Formula; Space group; Method; Remark; Energy of formation [eV per atom]
In₄SSe; R3̄m; r²SCAN; -; -0.38
Ag₄Au₄Si; I4/mmm; r2SCAN+SOC; doubtful: it includes the strain energy of another functional's geometry; 0.04